Within HISS, a Si vacancy near the interface of SiO2 on Si(001) under 1.5% biaxial tension (2.1 Å into the Si from interface 1, at a site bonded to 4 Si) (remark: one site in one model; shallow levels aren't counted; the defect moves or rebonds away from this site; includes a wider rearrangement of the stack; its rebonding leaves an atom further out short of a bond) is found to have a q at EF = E_CBM of Si of -1 e.